Simulation summary

DFT-LDA gives tetragonal LaOBiS$_{2}$ an E$_{f}$ of -1.95 eV/atom.